Computed values

Task: estimate the HSE result for a neutral Si-on-C antisite (site 4 of 8) in W3Si5C8 in Cm (32-atom cell).
Answer: mean density of states in a window of roughly ±0.4 eV centred on EF 0.132 states/eV per atom

Q: What does r²SCAN+SOC give for Se substituting for As (next to 3 Ga and 1 In) in InGa3N2As2 in Pm (1 in 8)?
A: The mean density of states in a window of roughly ±0.4 eV centred on EF is 0.069 states/eV per atom.